Calculated properties

Y₃VO₆ (Ia3̄); r2SCAN+U; ρ_calc: 5.00 g cm⁻³; energy relative to competing phases: 96 meV atom⁻¹
Zn2InSb5 (Cm); r2SCAN+rVV10; ρ_calc: 6.69 g cm⁻³; energy relative to competing phases: 178 meV atom⁻¹; atomisation energy per atom: 2.41 eV/atom; DOS at the Fermi level: 0.27 per eV per atom
HgIn₃ (P6₃/mmc); r2SCAN+rVV10; ρ_calc: 8.94 g cm⁻³; energy relative to competing phases: 37 meV atom⁻¹; atomisation energy per atom: 2.15 eV/atom; DOS at the Fermi level: 0.43 per eV per atom
Gd3YO6 (R-3); r2SCAN+rVV10; ρ_calc: 7.06 g cm⁻³; energy relative to competing phases: 15 meV atom⁻¹; atomisation energy per atom: 7.23 eV/atom
PbCu₃O₆ (C2/m); r²SCAN; ρ_calc: 6.45 g cm⁻³; energy relative to competing phases: 123 meV atom⁻¹; atomisation energy per atom: 3.79 eV/atom; DOS at the Fermi level: 0.10 per eV per atom
Y₂AgTl (Fm3̄m); r²SCAN; ρ_calc: 7.97 g cm⁻³; energy relative to competing phases: 9 meV atom⁻¹; atomisation energy per atom: 3.73 eV/atom; DOS at the Fermi level: 0.62 per eV per atom
SrAl₂SiO₃N₂ (P2₁2₁2₁); r²SCAN; ρ_calc: 3.57 g cm⁻³; energy relative to competing phases: 175 meV atom⁻¹; atomisation energy per atom: 5.91 eV/atom; vs observed: density 3.701 g/cm³ (orthorhombic, calculated from lattice parameters)
AgMg₂InTe₄ (I4̄2m); r2SCAN+rVV10; ρ_calc: 4.86 g cm⁻³; energy relative to competing phases: 9 meV atom⁻¹; atomisation energy per atom: 3.10 eV/atom
Ta2WRe (Fm-3m); r²SCAN; ρ_calc: 18.45 g cm⁻³; energy relative to competing phases: 16 meV atom⁻¹; atomisation energy per atom: 8.17 eV/atom; DOS at the Fermi level: 0.42 per eV per atom
Mn₁₃Si₂ (P1̄); r²SCAN; ρ_calc: 6.50 g cm⁻³; energy relative to competing phases: 80 meV atom⁻¹; atomisation energy per atom: 3.49 eV/atom; DOS at the Fermi level: 0.64 per eV per atom
ThWSi₂ (Pnma); r2SCAN+rVV10; ρ_calc: 10.37 g cm⁻³; atomisation energy per atom: 6.59 eV/atom; DOS at the Fermi level: 0.47 per eV per atom
tetragonal sodium alanate; r2SCAN+rVV10; ρ_calc: 1.35 g cm⁻³; energy relative to competing phases: -10 meV atom⁻¹; atomisation energy per atom: 2.58 eV/atom; vs observed: density 1.27 g/cm³ (powder, over 98% pure)
Hg27S26Cl (F-43m); HSE; ρ_calc: 7.35 g cm⁻³; energy relative to competing phases: 9 meV atom⁻¹
Nb₃AlN (Cmcm); r²SCAN; ρ_calc: 7.23 g cm⁻³; energy relative to competing phases: 49 meV atom⁻¹; atomisation energy per atom: 6.30 eV/atom; DOS at the Fermi level: 0.49 per eV per atom
SrGaAsO (Cmcm); r2SCAN+rVV10; ρ_calc: 5.40 g cm⁻³; energy relative to competing phases: 167 meV atom⁻¹; atomisation energy per atom: 4.38 eV/atom
Ge₅Te₆ (R3̄m); r²SCAN; ρ_calc: 6.15 g cm⁻³; energy relative to competing phases: 40 meV atom⁻¹; atomisation energy per atom: 3.02 eV/atom; DOS at the Fermi level: 0.59 per eV per atom
Y₆F (R3̄), NM calculation; r²SCAN; ρ_calc: 4.60 g cm⁻³; atomisation energy per atom: 4.40 eV/atom; DOS at the Fermi level: 1.40 per eV per atom
Hg2ZnTe3 (Cc); r2SCAN+rVV10; ρ_calc: 7.28 g cm⁻³; energy relative to competing phases: 5 meV atom⁻¹; atomisation energy per atom: 2.06 eV/atom
Ca₃Ni₃Zn (Cmcm); r2SCAN+rVV10; ρ_calc: 4.42 g cm⁻³; energy relative to competing phases: 5 meV atom⁻¹; atomisation energy per atom: 3.45 eV/atom; DOS at the Fermi level: 0.51 per eV per atom
SiTe (R-3m); r2SCAN+rVV10; ρ_calc: 5.00 g cm⁻³; energy relative to competing phases: 135 meV atom⁻¹; atomisation energy per atom: 3.61 eV/atom; DOS at the Fermi level: 0.07 per eV per atom
Ni3Sn (P63/mmc); r²SCAN; ρ_calc: 9.77 g cm⁻³; atomisation energy per atom: 4.43 eV/atom; DOS at the Fermi level: 0.51 per eV per atom
BaDy₂O₄ (Pnma); r²SCAN; ρ_calc: 8.03 g cm⁻³; energy relative to competing phases: -26 meV atom⁻¹
GeSiSe3 (P21/c); rev-vdW-DF2; ρ_calc: 4.26 g cm⁻³; energy relative to competing phases: 23 meV atom⁻¹
Pb₁₅Tm₈MgSb₈O₄₈ (P1); r2SCANh; ρ_calc: 9.29 g cm⁻³